DFT results

Task: estimate the WC result for a neutral carbon interstitial (C_i) in Pd9Nb2Sb (P4/mmm, tetragonal) (24-atom cell, μ_i = μ_i(pure element)) (remark: doubtful: it includes the strain energy of another functional's geometry).
Answer: E_f 1.53 eV

Task: estimate the HSE06 result for a neutral Ni-on-P antisite (10-fold site) in Ni12P5 (P-1) (34-atom cell, P-rich) (remark: doubtful: it includes the strain energy of another functional's geometry).
Answer: E_f 3.44 eV

Task: estimate the PET-OMat-S (machine-learned potential) result for a neutral Al vacancy (site 3 of 3) in WAl3 (Pmm2) (32-atom cell, Al-rich).
Answer: E_f 1.94 eV

Task: estimate the PET-OMat-S (machine-learned potential) result for a neutral vacancy on the magnesium sublattice (V_Mg) in ordered Rb0.5K0.5MgBi (P4mm, tetragonal) (24-atom cell, μ_i = μ_i(pure element)).
Answer: E_f 1.87 eV

Task: estimate the HSE06 result for a neutral W vacancy (next to 4 Ta, 3 Ti and 1 W) in TiTaW2 (P-3m1) (36-atom cell, from the pure elements) (remark: doubtful: it includes the strain energy of another functional's geometry).
Answer: E_f 2.99 eV

Task: estimate the PET-OMat-S (machine-learned potential) result for a neutral H interstitial in La2Pt2Au (P4/mbm) (30-atom cell, from the pure elements).
Answer: E_f -0.17 eV

Task: estimate the HSE06+D3(BJ) result for a neutral In-on-Ga antisite (site 3 of 3) in InGaSeTe (P3m1) (36-atom cell, from the pure elements) (remark: doubtful: it includes the strain energy of another functional's geometry).
Answer: E_f -0.23 eV

Task: estimate the r2SCAN result for a neutral vacancy on the sulfur sublattice (V_S) in Sc4MgC2S (P-6m2, hexagonal) (32-atom cell, μ_i = μ_i(pure element)).
Answer: E_f 4.62 eV

Task: estimate the LDA result for a neutral vacancy on the molybdenum sublattice (V_Mo) (site 2 of 2) in MoTiSiC3 (P3m1, trigonal) (48-atom cell, μ_i = μ_i(pure element)) (remark: doubtful: it includes the strain energy of another functional's geometry).
Answer: E_f 3.51 eV

Q: What does HSE06 give for a neutral Fe vacancy in MgFeRh4Al2 (P4/mmm) (32-atom cell, from the pure elements) (remark: doubtful: it includes the strain energy of another functional's geometry)?
A: The E_f is 3.14 eV.

Task: estimate the r2SCAN result for a neutral vacancy on the tellurium sublattice (V_Te) (3-fold site) in Al2Te3 (aluminium telluride) (I41md, tetragonal) (Te-rich environment, 40 atoms per supercell).
Answer: E_f 2.91 eV

Q: What does MACE-MPA-0 (machine-learned potential) give for a neutral vacancy on the selenium sublattice (V_Se) (site 5 of 8) in ordered Cd0.5Hg0.125Zn0.375Se (Cm, monoclinic) (32-atom cell, μ_i = μ_i(pure element))?
A: The E_f is 2.97 eV.

Task: estimate the HSE06+D3(BJ) result for a neutral lithium interstitial (Li_i) in TlLiCl4 (C2/m, monoclinic) (36-atom cell, μ_i = μ_i(pure element)) (remark: doubtful: it includes the strain energy of another functional's geometry).
Answer: E_f -2.37 eV

Task: estimate the MACE-MPA-0 (machine-learned potential) result for a neutral vacancy on the oxygen sublattice (V_O) (site 1 of 3) in La2Ti2O7 (lanthanum dititanate) (C2/m, monoclinic) (33-atom cell, μ_i = μ_i(pure element)).
Answer: E_f 6.25 eV

Task: estimate the vdW-DF3-opt1 result for a neutral Zr-on-Sn antisite in a sheet of ZrTiSnS6 (36-atom cell, from the pure elements) (remark: doubtful: it includes the strain energy of another functional's geometry).
Answer: E_f -4.02 eV

Task: estimate the PET-OMat-S (machine-learned potential) result for a neutral vacancy on the titanium sublattice (V_Ti) in NbTiSi4 (C2/m, monoclinic) (36-atom cell, μ_i = μ_i(pure element)).
Answer: E_f 2.68 eV

Q: What does r2SCAN give for neutral antimony on the silver site (Sb_Ag) in In3AgSb2Te2 (P-4m2, tetragonal) (32-atom cell, μ_i = μ_i(pure element))?
A: The E_f is 2.11 eV.

Task: estimate the r2SCAN+rVV10 result for a neutral Zn-on-Cd antisite (site 2 of 2) in Cd2ZnS3 (Pmn21) (24-atom cell, from the pure elements).
Answer: E_f -0.27 eV

Q: What does SOGGA11 give for neutral germanium on the gallium site (Ge_Ga) (site 3 of 3) in Ga4ZnSr2Ge3 (P-4m2, tetragonal) (30-atom cell, μ_i = μ_i(pure element)) (remark: doubtful: it includes the strain energy of another functional's geometry)?
A: The E_f is 0.15 eV.

Q: What does PET-MAD-S 1.6 (machine-learned potential) give for a neutral Se vacancy (site 2 of 3) in a sheet of In4S2Se3Te (20-atom cell, from the pure elements)?
A: The E_f is 1.68 eV.

Q: What does HSE06 give for a neutral vacancy on the aluminum sublattice (V_Al) (10-fold site) in Al7Ag4Ca3 (P-1, triclinic) (28-atom cell, μ_i = μ_i(pure element)) (remark: doubtful: it includes the strain energy of another functional's geometry)?
A: The E_f is 1.32 eV.

Q: What does r2SCAN+rVV10 give for a neutral vacancy on the tellurium sublattice (V_Te) in MoSeTe (P63mc, hexagonal) (24-atom cell, μ_i = μ_i(pure element))?
A: The E_f is 2.65 eV.

Task: estimate the r2SCAN+D3(BJ)-ATM result for neutral zinc on the tellurium site (Zn_Te) (site 5 of 6) in ZnHgCd4Te6 (Cm, monoclinic) (36-atom cell, μ_i = μ_i(pure element)).
Answer: E_f 2.80 eV

Task: estimate the MACE-MPA-0 (machine-learned potential) result for a neutral Si vacancy in RuAl6Si2 (P31m) (27-atom cell, from the pure elements).
Answer: E_f 0.89 eV

Q: What does r2SCAN+SOC give for a neutral vacancy on the calcium sublattice (V_Ca) (site 2 of 2) in Ca3As2P (P-62m, hexagonal) (36-atom cell, μ_i = μ_i(pure element)) (remark: doubtful: it includes the strain energy of another functional's geometry)?
A: The E_f is 4.34 eV.

Task: estimate the SevenNet-0 (machine-learned potential) result for neutral boron on the gallium site (B_Ga) in GaBNP (P3m1, trigonal) (36-atom cell, μ_i = μ_i(pure element)).
Answer: E_f -0.08 eV

Task: estimate the HSE06 result for a neutral vacancy on the gold sublattice (V_Au) in AuPd2Se3 (P-3m1, trigonal) (36-atom cell, μ_i = μ_i(pure element)) (remark: doubtful: it includes the strain energy of another functional's geometry).
Answer: E_f 0.20 eV

Task: estimate the MACE-MPA-0 (machine-learned potential) result for a neutral Mg-on-Cd antisite (site 1 of 3) in MgCd5Te6 (P2) (24-atom cell, from the pure elements).
Answer: E_f -0.79 eV

Task: estimate the r2SCAN+rVV10 result for a neutral N vacancy (site 8 of 8) in Sc2In3Ga3N8 (Cm) (32-atom cell, from the pure elements) (remark: doubtful: it includes the strain energy of another functional's geometry).
Answer: E_f 2.94 eV

Task: estimate the WC result for neutral copper on the ruthenium site (Cu_Ru) (site 2 of 2) in Al6CuNi3Ru2 (P4mm, tetragonal) (48-atom cell, μ_i = μ_i(pure element)) (remark: doubtful: it includes the strain energy of another functional's geometry).
Answer: E_f 0.34 eV

Q: What does r2SCAN give for a neutral antimony interstitial (Sb_i) in ScCaSb (P4/nmm, tetragonal) (24-atom cell, μ_i = μ_i(pure element))?
A: The E_f is 2.36 eV.

Task: estimate the PET-MAD-S 1.6 (machine-learned potential) result for a neutral vacancy on the lanthanum sublattice (V_La) in YLaS2 (R-3m, rhombohedral) (28-atom cell, μ_i = μ_i(pure element)).
Answer: E_f 1.94 eV